r²SCAN gives rhombohedral vanadium ruthenium telluride VRu3Te6 (space group #148) a formation energy of -0.27 eV atom⁻¹.

HISS+SOC predicts that cubic TiIrZnGa intermetallic (space group #216) has a calculated energy band gap of 0.75 eV.

HSE12s predicts that monoclinic HgRbF2Br(010) surface (space group #11) (film thickness 4.8 Å) has a calculated energy band gap of 4.38 eV.

PBEsol gives a substitutional zinc impurity at the iron site in Rh2O3(II)-type Fe2O3 (1 out of 16) a density of states within about 0.4 eV of the Fermi energy of 0.750 states/eV per atom, a spin polarisation in the vicinity of the Fermi level of -82.91 %, a net spin magnetization integrated over the cell of 16 Bohr magnetons and a highest spin moment of any atom of 1.071 Bohr magnetons.

WC gives tetragonal hafnium zirconium oxide HfZr3O8 (space group #121) a cell volume per atom of 11.1 Å³/atom.

PBEsol+DMFT gives monoclinic manganese tin selenide MnSnSe4 (space group #12) a largest local d moment surviving at long times in the paramagnet of 3.217 Bohr magnetons and a largest unscreened (instantaneous) d-shell local moment of 3.441 Bohr magnetons.

LDA predicts that monoclinic Ge3SiC4(010) surface (space group #8) (film thickness 13.0 Å) (remark: doubtful: it includes the strain energy of another functional's geometry) has a surface energy γ of 1.02 J/m^2.

r²SCAN predicts that triclinic Nb5Pt intermetallic (space group #2) has a bulk modulus of 199 GPa.

HSE06 gives a substitutional palladium impurity at the nickel site in ilmenite TiNiO3 (space group #148) (1 out of 8) (remark: not the ground state) a highest spin moment of any atom of 1.717 Bohr magnetons.

LDA gives monoclinic SnCa2SiO6 (space group #12) (remark: doubtful: it includes the strain energy of another functional's geometry) a formation energy of -2.92 eV atom⁻¹.

r²SCANh gives a neutral vacancy on the selenium sublattice (site 2 of 3) in orthorhombic Mo3WSe6Te2 (space group #44) (calculated in a cell of 24 atoms) a calculated largest spacing between adjacent energy levels near the Fermi level of 0.620 eV and a calculated electronic gap between occupied and empty levels of 0.620 eV.

WC gives orthorhombic Ag2GeS2Te (space group #36) a mh* (harmonic average over directions) of 0.162 m₀.

OFR2 predicts that a substitutional antimony impurity at the silver site (site 2 of 2) in tetragonal Ag2AuGeSe4 (space group #82) (1 out of 8) (remark: doubtful: it includes the strain energy of another functional's geometry) has a ΔE_sub of -0.07 eV.

vdW-DF3-opt1 predicts that tetragonal yttrium copper telluride Y5CuTe4 (space group #87) (remark: doubtful: it includes the strain energy of another functional's geometry) has a formation energy of -1.17 eV atom⁻¹.

TASK gives In2Po5 (space group C2/m) a calculated energy band gap of 0.92 eV.

HSE06@PBE gives rhombohedral indium aluminum antimonide InAlSb2(11-20) surface (space group #160) (film thickness 6.7 Å) a calculated energy band gap of 0.66 eV.